We ran PBE+U on Pb$_{2}$MnO$_{3}$F (P4/nmm, No. 129) and found that its ΔH$_{f}$ is -1.9 eV atom⁻¹.
We ran SevenNet-l3i5 (machine-learned potential) on ordered PdGe$_{0.25}$Si$_{0.75}$ (Pm, No. 6) and found that its volume per atom is 16 Å³ per atom.